formula; case; method; remark; hafnium 4f7/2 core-electron binding energy shift (ΔCEBE) from the same level in the substrate [eV]
amorphous HfO2 with 6.7 OH per nm²; "surface Hf atom (bonded to 6 O, and to O of the adsorbate; 3.2 Å below the adsorbate-free surface's top heavy atom) beside intact adsorbed acetic acid, coverage 0.84 per nm²"; PBEsol ΔSCF on r2SCAN+rVV10 geometries; "its lab check passed, but had no case like this; one small patch, and a learned potential made the glass; less sure for a transition metal in a compound"; 0.36